Simulation summary

Q: What does GGA-PBEsol give for a neutral Se interstitial in PdTeSe (space group P21/m) (48-atom cell)?
A: The maximum atomic displacement in the host lattice is 2.051 Å.